Calculated properties

Within PET-OMat-S (machine-learned potential), BaAgSn in Imm2, #44 is found to have a bulk modulus of 36 GPa.
Within PBEsol, ZrVSn in I4/mmm, #139 is found to have a lowest optical phonon at the zone centre (negative if imaginary) of 94.53 cm⁻¹.
Within r2SCAN, TaHfMo$_4$ in P-3m1, #164 (at the lattice parameters of TaNbMo$_4$) is found to have a mean distance to the nearest neighbour of 2.748 Å and a mean distance from the Hf site to its 8 nearest neighbours of 2.783 Å.
NiInCu$_2$ in I-4m2, #119 was studied in PBEsol, where its calculated band gap equals 0.0 eV.